Simulation summary

- clean Co(0001) surface, surface Co atom (bonded to 9 Co, and to Cl of the adsorbate; level with the adsorbate-free surface's top heavy atom; one of 11 alike) beside reacted SnCl4 (split into Sn (on Co) and 4 × Cl (on Co)), at a coverage of 1.19/nm²: r²SCAN on r²SCAN+rVV10 geometries (remark: other products may be lower) Bader effective charge of cobalt in the ground state 0.16 e, Bader charge of Co with the core hole (hole charge included) 0.03 e, local spin magnetic moment on Co in the ground state 1.88 Bohr magnetons, Co atomic spin moment (core-hole state) 0.54 Bohr magnetons, spread of the Co 2p3/2 initial-state shifts across like atoms (highest minus lowest) 0.07 eV